| Compound | Symmetry | Theory | Result | experiment |
|---|---|---|---|---|
| AsCs₃Se₃W | Pnma | r2SCAN meta-GGA | density 4.67 g/cm³; energy above competing phases -23 meV/atom; cohesive energy 3.55 eV/atom | - |
| o-YMO | - | r²SCAN+U | density 5.60 g/cm³; energy above competing phases 7 meV/atom | YMnO3 (hexagonal, P63cm): density 5.14 g/cm³ (single crystal) |
| Y4Ta3C7 | R-3m | r2SCAN meta-GGA | density 8.59 g/cm³; energy above competing phases 74 meV/atom; cohesive energy 7.22 eV/atom; states at Fermi level 0.22 per eV per atom | - |
| Al2Hf12Ge26O74(AsO6)(AsO4) | P1 | r2SCAN meta-GGA | density 5.37 g/cm³; energy above competing phases 89 meV/atom; cohesive energy 5.72 eV/atom | - |
| zirconium oxide (Zr₂O) | P6₃/mmc | r2SCAN meta-GGA | density 6.76 g/cm³; energy above competing phases 228 meV/atom; cohesive energy 6.50 eV/atom; states at Fermi level 0.38 per eV per atom | - |
| lead disulfide (PbS₂) | Pa3̄ | rev-vdW-DF2 | density 5.44 g/cm³; energy above competing phases 60 meV/atom | - |
| nickel rhodium antimonide (NiRhSb₂) | Pnnm | r2SCAN meta-GGA | density 9.21 g/cm³; energy above competing phases 0 meV/atom; cohesive energy 4.16 eV/atom; states at Fermi level 0.54 per eV per atom | - |
| Sm2Ni2Si2I | I4/mmm | r2SCAN meta-GGA | density 6.51 g/cm³; energy above competing phases 111 meV/atom; states at Fermi level 0.36 per eV per atom | - |
| CsYCu2OI4 | C2/m | r2SCAN meta-GGA | density 4.96 g/cm³; energy above competing phases 11 meV/atom; cohesive energy 3.76 eV/atom; states at Fermi level 0.00 per eV per atom | - |
| KScTe2 | R-3m | r²SCAN+rVV10 | density 4.40 g/cm³; energy above competing phases -84 meV/atom; cohesive energy 4.01 eV/atom | - |
| N₉Nb₈O₇ | P1 | r2SCAN meta-GGA | density 6.30 g/cm³; energy above competing phases 74 meV/atom; cohesive energy 6.54 eV/atom | - |
| titanium vanadium nitride (Ti₂VN₃) | C2/m | revTPSS | density 5.65 g/cm³; states at Fermi level 0.44 per eV per atom | - |
| copper magnesium zinc telluride (Cu₂Mg₁₁Zn₁₅Te₂₇) | R3m | r2SCAN meta-GGA | density 4.87 g/cm³; energy above competing phases 41 meV/atom; cohesive energy 2.70 eV/atom | - |
| Li₂PdPtIn intermetallic | R3m | r2SCAN meta-GGA | density 9.18 g/cm³; energy above competing phases 76 meV/atom; cohesive energy 3.62 eV/atom; states at Fermi level 0.35 per eV per atom | - |
| C₄OSrZr₄ | P4/nmm | r2SCAN meta-GGA | density 6.20 g/cm³; energy above competing phases 93 meV/atom; cohesive energy 7.09 eV/atom; states at Fermi level 0.11 per eV per atom | - |
| NaZr3N3H | Pm-3m | r2SCAN meta-GGA | density 5.92 g/cm³; cohesive energy 5.33 eV/atom; states at Fermi level 0.388 per eV per atom | - |
| B₆O₁₂U | R3̄ | r2SCAN meta-GGA | density 3.75 g/cm³; energy above competing phases 71 meV/atom; cohesive energy 6.67 eV/atom | - |
| PdSb2 | Pa-3 | r2SCAN meta-GGA | density 8.37 g/cm³; energy above competing phases -41 meV/atom; cohesive energy 3.41 eV/atom; states at Fermi level 0.29 per eV per atom | density 8.625 g/cm³ (pyrite, 298 K) |
| phenacite-type zinc orthogermanate | - | r2SCAN meta-GGA | density 4.78 g/cm³; energy above competing phases 8 meV/atom; cohesive energy 4.34 eV/atom | density 4.82 g/cm³ (hexagonal) |
| Na2CaHfTe4 | P2/m | r2SCAN meta-GGA | density 5.26 g/cm³; energy above competing phases 29 meV/atom; cohesive energy 3.74 eV/atom | - |
| KLaO₈SrV₂ | R3m | r2SCAN meta-GGA | density 4.53 g/cm³; energy above competing phases 71 meV/atom; cohesive energy 5.97 eV/atom | - |
| TiW₄ intermetallic | I4/mmm | r2SCAN meta-GGA | density 16.40 g/cm³; energy above competing phases 44 meV/atom; cohesive energy 7.35 eV/atom; states at Fermi level 0.48 per eV per atom | - |
| BBeS₇Y₃ | P6₃ | r2SCAN meta-GGA | density 3.54 g/cm³; energy above competing phases 38 meV/atom; cohesive energy 5.36 eV/atom | - |
| As₂KOTi₂ | P4/mmm | r2SCAN meta-GGA | density 4.13 g/cm³; energy above competing phases 14 meV/atom; cohesive energy 4.67 eV/atom; states at Fermi level 0.39 per eV per atom | - |